monoclinic C4H9N in P21/c, No. 14 (+4.5% [100]/[010] shear strain) was studied in HSE06+D3 (remark: doubtful: the cell may not be fully relaxed), where its conduction-band effective mass equals 1.28 m0.

C28H14S2 in P-1 was studied in HSE06+D3 (remark: doubtful), where its conduction-band effective mass equals 6.88 m0.

Within GGA-PBEsol, CuPN2 in I-42d (-2.4% uniaxial strain along [001]) is found to have a conduction-band effective mass of 0.41 m0.

rhombohedral AgCa2LiCl6 in R3, No. 146 (+2% isotropic strain within the (0001) plane) was studied in HSE06, where its conduction-band effective mass equals 0.49 m0.

Within GGA-PBEsol, ScIn2YN4 in Pmm2 is found to have a conduction-band effective mass of 0.24 m0.

Within mBJ, orthorhombic ZrO2 in Pca21, No. 29 (+1.5% [010]/[100] shear strain) is found to have a conduction-band effective mass of 1.43 m0.

orthorhombic C6H2Br2N2O in P212121, No. 19 (external pressure of 4 GPa) was studied in rev-vdW-DF2, where its conduction-band effective mass equals 3.42 m0.

RuO4 in C2/c was studied in vdW-DF, where its conduction-band effective mass equals 2.42 m0.

cubic AlTlCs2Cl6 in Fm-3m, No. 225 (-0.75% isotropic strain within the (111) plane) was studied in HSE06 (remark: doubtful), where its conduction-band effective mass equals 0.44 m0.

Al4CO4 in Cmc21 was studied in LDA, where its conduction-band effective mass equals 0.40 m0.

Within GGA-PBEsol, monoclinic PbSrBa2Te4 in P2/m, No. 10 (remark: doubtful) is found to have a conduction-band effective mass of 0.39 m0.

Within HSE06, CaZrSeO6 in P312 (+1.6% biaxial strain in the (11-20) plane) is found to have a conduction-band effective mass of 0.57 m0.

monoclinic C6H14N2 in P21/c, No. 14 ((001) biaxial strain, ε∥ = +2.25%, ε⊥ = 0) was studied in HSE06+D3, where its conduction-band effective mass equals 1.32 m0.

rhombohedral PbSrCl6 in R-3, No. 148 was studied in optPBE-vdW, where its conduction-band effective mass equals 0.95 m0.

Within r²SCAN, trigonal Bi2SiN2O2 in P-3m1, No. 164 (at the lattice parameters of Bi2CN2O2) is found to have a conduction-band effective mass of 0.63 m0.

monoclinic C2As2F12N2Te4 in P21/c, No. 14 (external pressure of 4 GPa) was studied in HSE06+D3(BJ), where its conduction-band effective mass equals 1.16 m0.

Within HSE06, monoclinic AlLiSiGeO6 in P2, No. 3 (-0.5% isotropic strain within the (010) plane) is found to have a conduction-band effective mass of 0.51 m0.

Cu6V2S4TeSe3 in Cm (+1% biaxial strain in the (001) plane, other dimensions held) was studied in GGA-PBEsol (remark: doubtful), where its conduction-band effective mass equals 1.46 m0.

C10H18Br2N4Te2Sn in P-1 was studied in HSE06+D3(BJ) (remark: doubtful), where its conduction-band effective mass equals 1.53 m0.

tetragonal PtFr2H4 in I4/mmm, No. 139 was studied in r²SCAN, where its conduction-band effective mass equals 0.51 m0.

orthorhombic NaHS in Cmme, No. 67 was studied in r2SCAN+D3(BJ), where its conduction-band effective mass equals 0.58 m0.

TiRuAl2 in F-43m (+2.25% biaxial strain in the (111) plane, other dimensions held) was studied in GLLB-SC, where its conduction-band effective mass equals 0.42 m0.

Within HSE06+D3(BJ), triclinic C18H14O2Se2 in P-1, No. 2 (-1.5% isotropic strain within the (010) plane) (remark: doubtful) is found to have a conduction-band effective mass of 1.03 m0.

Within r2SCAN+D3(BJ), triclinic IBrCl2 in P-1, No. 2 is found to have a conduction-band effective mass of 0.60 m0.